First-principles data

hexagonal close-packed ruthenium; GGA-PBEsol (remark: doubtful); C13 187.8 GPa; vs experimental value: C13 168.2 GPa (hcp)
ScS (scandium monosulfide) (Fm-3m), cell parameters taken from SmS; GGA-PBEsol (remark: without LO-TO splitting); highest Γ-point phonon frequency 136 cm^-1
Ag1 Cu3 Ni2 Sn2 (Amm2), -1.5% isotropic strain within the (010) plane; r²SCAN; D(E) averaged from about 0.2 eV below to about 0.2 eV above EF 0.431 states/eV per atom
Al1 C1 Ga1 O1 (P3m1), uniaxially strained by +2.4% along [0001]; GGA-PBEsol (remark: without LO-TO splitting); highest Γ-point phonon frequency 660 cm^-1
Ge1 S2 Sb2 Te2 (Cm); HSE; calculated direct band gap 0.265 eV
As1 Ga1 In2 Sb2 (P3m1); LDA; K0 53 GPa
ordered PbHf0.5Ti0.5O3 (R3m); SevenNet-0 (machine-learned potential) (remark: without LO-TO splitting); highest Γ-point phonon frequency 773 cm^-1
C1 N1 Nb1 Zr1 (P4/mmm), under 8 GPa; r²SCAN; density of states at the Fermi level 0.328 states/eV per atom; average Fermi velocity 8.385 10⁵ m/s
S4 Sn1 Sr2 (Ama2), uniaxially strained by +1% along [100]; HSE06@PBE; calculated direct band gap 3.551 eV
Li2BiNbO6 (R3); PBE+U; me* 0.77 mₑ
Mo1 N2 Ti3 (C222_1); GGA-PBE; D(E) averaged from about 0.4 eV below to about 0.4 eV above EF 0.672 states/eV per atom; relative energy E_rel (reference: Imm2 ordering) -2.776 meV per atom
VCo2Ge (Fm-3m); SevenNet-0 (machine-learned potential); cell volume per atom 12 Å^3/atom